First-principles data

Cs2MnNiF6 in R3m was studied in PBE+U, where its magnetic moment equals 0.20 μB/atom. As measured, CsMn0.5Ni0.5F3 (alloy, 6H, P63/mmc) has a saturation moment per atom of 0.088 μB (0 K).

FeO in Fm-3m was studied in LDA, where its magnetic moment equals 2.00 μB/atom.